[r2SCAN] BiNb3O9 (P21/m, No. 11): electron effective mass = 1.30 m_e
[r2SCAN+rVV10] KAg2RhCl6 (R-3, No. 148): electron effective mass = 9.00 m_e
[r2SCAN] CsNpBS4 (P21/m): electron effective mass = 8.30 m_e
[r2SCAN] Bi14MoO24 (I4/m, No. 87): electron effective mass = 0.79 m_e
[r2SCAN+rVV10] CsRbSn2Sb2 (P3m1, No. 156): electron effective mass = 0.13 m_e
[r2SCAN] Be4B6O12S (I-43m): electron effective mass = 1.50 m_e
[r2SCAN+rVV10] C10H18Cu2N4O10 (P-1): electron effective mass = 21.00 m_e
[r2SCAN] LiLaBe2H8 (P-3, No. 147): electron effective mass = 1.60 m_e
[r2SCAN] BaAg4Se3 (Cmcm): electron effective mass = 0.21 m_e
[r2SCAN] Li2Cu2ThSe4 (C2/m, No. 12): electron effective mass = 0.77 m_e
[r2SCAN] CuVF6 (I4/mmm, No. 139): electron effective mass = 1.20 m_e
[r2SCAN] TmNpO4 (R-3m): electron effective mass = 7.90 m_e
[r2SCAN+U] Ti3O5F (P-1, No. 2): electron effective mass = 2.90 m_e
[r2SCAN+U] Ba2SmMoO6 (P-1): electron effective mass = 1.00 m_e
[r2SCAN+rVV10] CsTlAgBr6 (C2): electron effective mass = 15.00 m_e
[r2SCAN+rVV10] Y2ZrS5 (Cmcm, No. 63): electron effective mass = 1.10 m_e